Calculated properties

IrCoAsO₆ (P3̄1c, trigonal) was studied in r2SCAN+U, where its plasma frequency equals 1.16 eV, its rms Fermi velocity equals 2.10 ×10⁵ m/s, its resistivity times mean free path equals 82.6 ×10⁻¹⁶ Ω m², its lowest plasma frequency equals 0.47 eV, its highest plasma frequency equals 1.39 eV and its resistivity times mean free path along best axis equals 59.5 ×10⁻¹⁶ Ω m².